Computed values

| crystal | symmetry | case | functional | remark | result |
|---|---|---|---|---|---|
| a-InGaZnO₄ terminated by OH at an areal density of 6.9 nm⁻² | - | band of the bend of OH bonded to In and Zn (the lower in wavenumber of 2 such; one mode per cell) at the reacting site before the step O-H* + AlMe3 → O-AlMe2* + CH4, simulation cell of 1.2 nm² | r2SCAN+rVV10 | such values missed their lab check in r2SCAN+rVV10; one small patch, and a learned potential made the glass; less sure, as it couples to atoms that were held | vibrational frequency in the harmonic approximation 589 cm-1; harmonic frequency of the deuterated isotopologue (D replacing H) 454 cm-1 |
| α-cristobalite SiO2(101) with 4.9 single silanols per nm² | - | surface O atom (bonded to Si, and to W of the adsorbate; 0.1 Å above the adsorbate-free surface's top heavy atom) beside the adsorbed product of the step O-WF5* + AlMe3 → O-WMeF4* + AlMe2F (earlier: WF6 binds at O-H and loses F as HF), coverage 0.61 per nm² | HSE06 ΔSCF on r2SCAN+rVV10 geometries | its lab check passed, but had no case like this; the product may have lower forms | O 1s BE (vs. E_vac of the adsorbate-free surface, one-point calibration to experiment) 538.50 eV; XPS chemical shift of O 1s from the substrate component 0.55 eV |
| rutile GeO2 | P42/mnm | interstitial Pd, in the lowest form on its migration path | HSE06 hybrid DFT | not checked against measurements | relaxation volume for q = +2, E_F at the VBM 22.2 Å3; V_rel (q = +2, E_F = CBM) 39.1 Å3 |
| reaction Ir(EtCp)(cod)* + H* → Ir(cod)* + EtCpH* on Ir(211) | - | EtCpH: 1-ethylcyclopentadiene, cod: 1,5-cyclooctadiene | harmonic transition-state theory on rev-vdW-DF2 | this method missed its lab check on barriers; the saddle is only one stage's, and another may be higher; the barrier may be far too high, as the path may not begin at the reactant's lowest pose; DFT didn't follow the whole path | log10 of the site-normalized backward rate constant in s⁻¹ at unit coverages, 300 °C -11.4 |
| bare Ru(0001) | - | band of the antisymmetric C-H stretch of CH3 bonded to three Ru (4 modes per cell) at the reacting site before the step AlMe2* → AlMe* + Me* (earlier: AlMe3 monomer dissociates at its bond to Me), 1.0 nm² cell | r2SCAN+rVV10 | not checked against measurements; one Me had left the Al atom beforehand, which the equation doesn't show; other bonds also changed, which the equation doesn't show | I_IR per cell (E ⊥ surface) 0.1 km/mol |
| adsorbate-free (111) surface of CoSi₂ with Si/Co/Si as its top three atomic layers | - | Cl atom (in Cl5W; bonded to W; Cl-W 2.37 Å) of reacted WCl6 (split into Cl5W (on Co and Si) and Cl (on Si)), surface coverage 0.91 nm⁻² | PBEsol ΔSCF on r2SCAN+rVV10 geometries | not checked against measurements; other products may be lower; a charge-transfer final state, so the main line may lie higher | BE(Cl 2p3/2) + Φ(adsorbate-free surface) − BE(Cl 2p3/2, Cl bonded to W in WCl₆ gas) -3.05 eV |
| BaF2 | Fm-3m | fluorite-type structure, in tension along [100], other stresses relaxed | DFT (PBEsol) | - | tensile stress (true) at 15% extension 11.2 GPa |
| monoclinic Ga₂O₃ | - | Bi atom occupying a Ga lattice site (BiGa), Ga_oct site, q = 0 | r2SCAN meta-GGA | - | distance from Bi to each of its 5th through 6th closest O neighbors 2.37 Å; Bi–O stretching force constant for the 5th to 6th nearest O atoms 3.0 eV/Å² |